{"formula": "ZrHfGaC", "sg": "P3m1", "xc": "MACE-MPA-0 (machine-learned potential)", "elastic constant C44 [GPa]": 77.94, "Poisson's ratio (Hill average)": 0.242, "longitudinal speed of sound in a polycrystal [km/s]": 5.039, "transverse speed of sound in a polycrystal [km/s]": 2.938, "elastic Debye temperature [K]": 379.3}
{"formula": "Sc4C3", "sg": "I-43d", "case": "-0.8% biaxial strain in the (110) plane", "xc": "DFT (PBEsol)", "volume [Å³ per atom]": 12.8}